First-principles data

α-cristobalite SiO2(101) surface with 4.9 single silanol groups per nm², those unreacted O-H bonds that were held in place (6 per cell) around the step O-Hf(OMe)3* + H2O → O-Hf(OH)(OMe)2* + MeOH (earlier: Hf(OMe)4 monomer binds at O-H and loses OMe as MeOH), computational cell 1.6 nm² in area by finite-field PBEsol (remark: not checked against measurements; the product may have lower forms; each bond is taken as a local mode) → total stretching-mode intensity IIR after the reaction step (surface-normal field) 572 km/mol